First-principles data

* Hf₆CO (P-31c): r2SCAN+rVV10 net spin moment 0.00 μB/atom